| crystal | symmetry | theory | energy of formation [eV per atom] |
|---|---|---|---|
| Ti4N5 | I4/m | r2SCAN | -1.73 |
| Ca₂GeSi | Amm2 | SCAN | -0.64 |